According to HSE06 on r2SCAN+rVV10 geometries, a parallel bilayer of MoSe2 in AbA BcB stacking (sites lettered from the bottom, anions in capitals) (remark: not checked against measurements) has a theoretical band gap of 1.8 eV.